formula, case, functional, remark, result
amorphous In-Zn oxide (In:Zn = 5:1), "60 In atoms, defect-free, quenched sample 4", HSE06 on r2SCAN geometries, "such values missed their lab check, which had only other elements; a learned potential made the glass", mean absolute ¹¹⁵In quadrupolar coupling constant C_Q over all sites 198 MHz; mean absolute value of C_Q (e²qQ/h) for ¹¹⁵In in the 3 InO4 polyhedra 275 MHz; mean absolute value of C_Q (e²qQ/h) for ¹¹⁵In in the 22 InO5 polyhedra 218 MHz; mean absolute value of C_Q (e²qQ/h) for ¹¹⁵In in the 35 InO6 polyhedra 179 MHz
a-InGaZnO (In:Ga:Zn = 1:3:6), "7 In atoms, pristine structure from quench run 5", HSE06 on r2SCAN geometries, "such values missed their lab check, which had only other elements; a learned potential made the glass", mean absolute ¹¹⁵In quadrupolar coupling constant C_Q over all sites 217 MHz; mean absolute value of C_Q (e²qQ/h) for ¹¹⁵In in the 3 InO5 polyhedra 218 MHz; mean absolute value of C_Q (e²qQ/h) for ¹¹⁵In in the 4 InO6 polyhedra 216 MHz
amorphous indium-zinc oxide (2:1 In:Zn), "48 In atoms, pristine structure from quench run 5", r2SCAN, "such values missed their lab check, which had only other elements; a learned potential made the glass", mean absolute ¹¹⁵In quadrupolar coupling constant C_Q over all sites 187 MHz; mean absolute value of C_Q (e²qQ/h) for ¹¹⁵In in the 21 InO5 polyhedra 202 MHz; mean absolute value of C_Q (e²qQ/h) for ¹¹⁵In in the 26 InO6 polyhedra 168 MHz
amorphous indium-gallium oxide (1:5 In:Ga), "12 In atoms, pristine structure from quench run 6", r2SCAN, "such values missed their lab check, which had only other elements; a learned potential made the glass", mean absolute ¹¹⁵In quadrupolar coupling constant C_Q over all sites 209 MHz; mean absolute value of C_Q (e²qQ/h) for ¹¹⁵In in the 5 InO5 polyhedra 242 MHz; mean absolute value of C_Q (e²qQ/h) for ¹¹⁵In in the 7 InO6 polyhedra 185 MHz